{"formula": "Al₅Ti₂Sc", "sg": "P4/mmm, tetragonal", "case": "(113) face", "xc": "DFT (PBEsol)", "E_surf [J/m²]": 1.68}
{"formula": "Co₉Mg₂Ho", "sg": "R-3m, rhombohedral", "case": "(10-11) face", "xc": "DFT (r2SCAN)", "E_surf [J/m²]": 1.84}